Computed values

Calculations on the reaction cyclo[C(CH2CH3)(SiCl2)CHCHCHCH]* → (EtCp)* + SiCl2* on Ni-terminated δ-Ni2Si(100) (axes b < a < c) with r2SCAN+rVV10//rev-vdW-DF2 (remark: the same calculation in rev-vdW-DF2 missed its lab check) yield an activation energy (E_a) relative to the adsorbed reactant state of 1.48 eV.

Calculations on SiF₄* dissociation to SiF₃* + F* on Si/Mo(110) with 14.3 Si atoms/nm² (lateral cell area: 1.12 nm²) with RPBE//rev-vdW-DF2 yield an activation energy (E_a) relative to the adsorbed reactant state of 1.27 eV, an E_a,rev (from separately adsorbed products) of 1.14 eV and a transition-state energy relative to the gas-phase reactant of 1.35 eV.

Calculations on Al(CH₂CHCH₂)Cl* dissociation to Al(CH₂CHCH₂)* + Cl* on the IrAl(110) surface exposing both Al and Ir with optB88-vdW//rev-vdW-DF2 (remark: the same calculation in rev-vdW-DF2 missed its lab check; the top lies below the separated reactants or products) yield an activation energy (E_a) relative to the adsorbed reactant state of 0.79 eV.

With RPBE//rev-vdW-DF2, we obtain for the reaction Cu(Me-amd)* → Cu* + Me-amd* on Cu(111) (Me-amd: N,N'-dimethylacetamidinate) (remark: the saddle has no imaginary mode on a rigid slab) an activation energy (E_a) relative to the adsorbed reactant state of 0.13 eV and a transition-state energy relative to the gas-phase reactant of -1.34 eV.

With optB88-vdW//rev-vdW-DF2, we obtain for SiHF₃* dissociation to SiHF₂* + F* on the NiSi(111) surface exposing both Ni and Si (remark: the same calculation in rev-vdW-DF2 missed its lab check) an activation energy (E_a) relative to the adsorbed reactant state of 0.89 eV and a transition-state energy relative to the gas-phase reactant of 0.58 eV.

Calculations on the reaction Ru(dmbd)(CO)3* → Ru(CH3C(CH)C(CH2)CH3)(CO)3* + H* on Ru(0001) precovered with 5.0 O per nm² (1.59 nm² cell, dmbd: 2,3-dimethylbutadiene) with RPBE//rev-vdW-DF2 yield an activation energy (E_a) relative to the adsorbed reactant state of 1.23 eV and a transition-state energy relative to the gas-phase reactant of 1.00 eV.

With r2SCAN+rVV10//rev-vdW-DF2, we obtain for CCHCH₂CHC* → CCHCHCHC* + H* on Ir(111) (remark: the same calculation in rev-vdW-DF2 missed its lab check) an activation energy (E_a) relative to the adsorbed reactant state of 1.14 eV.

With optB88-vdW//rev-vdW-DF2, we obtain for the dissociation step *Ti(CH₃)(NH₃)Cl₃ → *Ti(NH₃)Cl₃ + *CH₃ on the (100) facet of TiN terminated by both N and Ti (remark: the same calculation in rev-vdW-DF2 missed its lab check) an activation energy (E_a) relative to the adsorbed reactant state of 1.30 eV.

Calculations on dissociation of adsorbed AlClF into AlCl* and F* on Al-terminated Al₃Ta(110) with r2SCAN+rVV10//rev-vdW-DF2 (remark: the same calculation in rev-vdW-DF2 missed its lab check; the top lies below the separated reactants or products) yield an activation energy (E_a) relative to the adsorbed reactant state of 0.75 eV.

Calculations on BH₂N(C(CH₃)(NCH₃))(CH₃)* → Me-amd* + BH₂* on the Rh(111) surface (Me-amd: N,N'-dimethylacetamidinate) with RPBE//rev-vdW-DF2 yield an activation energy (E_a) relative to the adsorbed reactant state of 0.77 eV and a transition-state energy relative to the gas-phase reactant of -0.18 eV.

With r2SCAN+rVV10//rev-vdW-DF2, we obtain for the dissociation of adsorbed SiIN(CH₃)₂ into adsorbed N(CH₃)₂ and SiI on the Si-terminated (112) surface of tetragonal WSi₂ (remark: the same calculation in rev-vdW-DF2 missed its lab check) an activation energy (E_a) relative to the adsorbed reactant state of 0.10 eV.

Calculations on SiF₂N(CH₃)₂* -> SiFN(CH₃)₂* + F* on PtSi(011) with Si termination, in the b < a < c setting with RPBE//rev-vdW-DF2 yield an activation energy (E_a) relative to the adsorbed reactant state of 0.97 eV.

Calculations on the TiSi(210) surface reaction SiH₂Cl₂* → SiH₂Cl* + Cl* (Si-terminated slab, cell edges b < c < a) with rev-vdW-DF2 (remark: this method missed its lab check; it probably has a faster way to split) yield an activation energy (E_a) relative to the adsorbed reactant state of 0.14 eV and a transition-state energy relative to the gas-phase reactant of -1.38 eV.

With rev-vdW-DF2, we obtain for the reaction Ti(cyclo[CCHCHCHCH])(Cp)* → Ti(Cp)* + cyclo[CCHCHCHCH]* on Si-terminated C54-TiSi2(111) (remark: this method missed its lab check) an activation energy (E_a) relative to the adsorbed reactant state of 1.06 eV.

With RPBE//rev-vdW-DF2, we obtain for the dissociation step *CH₃N(C)CH₂ → *CH₃NC + *CH₂ on the (110) facet of CoAl terminated by both Al and Co (remark: the program warned about an electronic state) an activation energy (E_a) relative to the adsorbed reactant state of 0.96 eV.

Calculations on the dissociation step *P(CH₃)₂ → *PCH₃ + *CH₃ on the Al-terminated (001) facet of theta-phase CuAl₂ with r2SCAN+rVV10//rev-vdW-DF2 (remark: the same calculation in rev-vdW-DF2 missed its lab check) yield an activation energy (E_a) relative to the adsorbed reactant state of 1.44 eV.

With RPBE//rev-vdW-DF2, we obtain for SiOH* → OH* + Si* on W(110) an activation energy (E_a) relative to the adsorbed reactant state of 1.00 eV.

Calculations on H loss from Ta(NH₂)Cl₅* to give Ta(NH)Cl₅* and H* on the N-terminated (10-11) facet of epsilon-TaN with rev-vdW-DF2 (remark: this method missed its lab check) yield an activation energy (E_a) relative to the adsorbed reactant state of 0.49 eV.

Calculations on the MoSi₂(110) surface step SiClF₂(a) → SiClF(a) + F(a) (tetragonal phase, Mo/Si-terminated) with optB88-vdW//rev-vdW-DF2 (remark: the same calculation in rev-vdW-DF2 missed its lab check) yield an activation energy (E_a) relative to the adsorbed reactant state of 0.85 eV.

With RPBE//rev-vdW-DF2, we obtain for the reaction ZrCpCl2* → ZrCl2* + (Cp)* on Si-terminated ZrSi2(021) (axes c < a < b) (remark: close to its periodic image, so may depend on the cell's size; the barrier may be too low, as DFT didn't follow the whole path; a much lower path may exist) an activation energy (E_a) relative to the adsorbed reactant state of 1.86 eV.

Calculations on dissociation of adsorbed RuH(PF₃)₃ into Ru(PF₃)₃* and H* on Al-terminated RuAl(100) with optB88-vdW//rev-vdW-DF2 (remark: the same calculation in rev-vdW-DF2 missed its lab check) yield an activation energy (E_a) relative to the adsorbed reactant state of 0.67 eV.

Calculations on the reaction CH3C(CH)OH* → CH2C(CH)OH* + H* on Ni(111) with optB88-vdW//rev-vdW-DF2 (remark: the same calculation in rev-vdW-DF2 missed its lab check) yield an activation energy (E_a) relative to the adsorbed reactant state of 0.75 eV.

With rev-vdW-DF2, we obtain for the splitting of cyclo[C(CH₂CH₃)(SiH₃)CHCHCHCH] into cyclo[C(CH₂CH₃)(SiH₂)CHCHCHCH] and atomic hydrogen on silicon-terminated IrSi(011) (all species adsorbed, axes b < a < c) (remark: this method missed its lab check; a much lower path may exist; it probably has a faster way to split; only an estimate, as no saddle converged) an activation energy (E_a) relative to the adsorbed reactant state of 1.40 eV and a transition-state energy relative to the gas-phase reactant of -0.36 eV.

With RPBE//rev-vdW-DF2, we obtain for CH₃NH₂* → CH₂NH₂* + H* on the Sc/Si-terminated ScSi(010) surface (lattice constants c < a < b) (remark: the program warned about an electronic state) an activation energy (E_a) relative to the adsorbed reactant state of 1.42 eV.